orthorhombic Cr4C3N in No. 25 by r2SCAN -> volume 8.1 Å³ per atom
RbLi4AsI2 in P4/mmm by r2SCAN+rVV10 -> density 3.51 g/cm³, energy above competing phases 21 meV/atom, cohesive energy 2.82 eV/atom
monoclinic LiNb2S4(11-4) in No. 12 by r2SCAN+rVV10 -> work function 4.82 eV
Y2IrGe6 in Cmce by r2SCAN -> net moment 0.00 μB per atom
orthorhombic AuTaWO6 in No. 20 by r2SCAN -> shear modulus 40 GPa, Young's modulus 110 GPa
rhombohedral K3Bi3SnS8 in No. 166 by r2SCAN+rVV10 -> shear modulus 24 GPa, Young's modulus 59 GPa
orthorhombic Cs3VSe4 in No. 62 by r2SCAN+rVV10 -> bulk modulus 17 GPa
W2Be3Si in Cmcm, (130) surface by r2SCAN -> surface energy 2.52 J/m²
Ba5Cu2Cr2O7Te2 in I4/mmm by r2SCAN -> net moment 0.00 μB per atom
monoclinic Zn2Ti5O12 in No. 12 by r2SCAN -> shear modulus 70 GPa, Young's modulus 186 GPa
PaCo4In in F-43m by r2SCAN -> bulk modulus 152 GPa
La2IrBr2 in P-3m1 by r2SCAN -> net moment 0.00 μB per atom
rhombohedral ordered Mg0.375Cd0.625O in No. 166 by r2SCAN -> bulk modulus 152 GPa
hexagonal CuBe4AlO6(11-20) in No. 194 by PBEsol -> surface energy 1.52 J/m²
In24GeBi22Te in P4mm by r2SCAN+rVV10 -> calculated band gap 0.00 eV
inverse spinel MgGa2O4 in Imma by HSE06 -> calculated band gap 4.55 eV